First-principles data

When the ligand transfer F* + CH3COOH → CH3COO* + HF, which hands CH3COO to a top Zn atom (originally bonded to 4 F and 1 O) on fluorinated wurtzite ZnO(10-10), with 11.9 F per nm² (1.34 nm² cell) is calculated with r²SCAN+rVV10 (remark: the surface is metastable, as it has a lower form), the equilibrium length of the newly formed O-Zn bond in the optimized product structure is 2.08 Å.